According to transition-state theory on rev-vdW-DF2//r²SCAN+rVV10, the reaction O-H* + Hf(MeCp)2Me2 → O-Hf(MeCp)2Me* + CH4 (Hf(MeCp)2Me2 = dimethylbis(methylcyclopentadienyl)hafnium) on methylated a-SiO2 (SiOCH model) with 2.8 Si-CH3 and 1.4 OH per nm² (1.45 nm² periodic slab, gas held at 10 Pa) (remark: not checked against measurements; one patch of a glass that a learned potential made; the slab may have a lower form) has an Arrhenius desorption energy E_des of the gaseous product, T = 250 °C of 0.04 eV and a log10 of the first-order rate constant for desorption of the gaseous product in s⁻¹ at 250 °C of 12.5.

At the transition-state theory on rev-vdW-DF2//r²SCAN+rVV10 level, the reaction MoF5* + H2 → MoHF4* + HF on amorphous Si3N4 substrate (NH2 density 4.3/nm², NH density 4.3/nm²) after HF-eliminating chemisorption of the MoF6 precursor on N-H* to give N-MoF5* (1.16 nm² periodic slab, gas held at 10 Pa) (remark: not checked against measurements; its edge-sharing tetrahedra may be unusually reactive; one patch of a glass that a learned potential made; the precursor's own reaction is doubtful; the slab has a lower form) shows an Arrhenius desorption energy E_des of the gaseous product, T = 250 °C of 0.57 eV and a log10 of the first-order rate constant for desorption of the gaseous product in s⁻¹ at 250 °C of 10.2.

According to transition-state theory on ωB97M-V//r²SCAN+rVV10, the reaction Ru(chd)(CO)3 → Ru(chd)(CO)2* + CO (Ru(chd)(CO)3 = tricarbonyl(1,3-cyclohexadiene)ruthenium) on a-Al2O3 with a surface OH coverage of 7.2 per nm² (1.11 nm² periodic slab, gas held at 10 Pa) (remark: not checked against measurements; one patch of a glass that a learned potential made; other bonds change too; the slab has a lower form) has an Arrhenius desorption energy E_des of the gaseous product, T = 250 °C of 0.17 eV and a log10 of the first-order rate constant for desorption of the gaseous product in s⁻¹ at 250 °C of 12.6.